Formula  System  Method  Remark  Transition-state energy (relative to the separated reactants) [eV]  Activation barrier (from the adsorbed state) [eV]  Shift of the transition-state energy by the inhibitor (inhibited less uninhibited surface, each at its best site) [eV]
a-SiO2 (4.1 OH/nm²)  reaction O-H* + Hf(MeCp)2Me(OMe) → O-Hf(MeCp)2(OMe)* + CH4 (Hf(MeCp)2Me(OMe) = methoxo(methyl)bis(methylcyclopentadienyl)hafnium) at a full inhibitor layer of butylphosphonic acid (bound by BuPO3H2 + OH* → PC4H10O3* + H2O; 3.4 per nm²), 1.45 nm² surface unit cell  rev-vdW-DF2//r2SCAN+rVV10  not checked against measurements; from a constrained structure, not a true saddle; one patch of a glass that a learned potential made; the slab has a lower form  4.02  4.98  4.74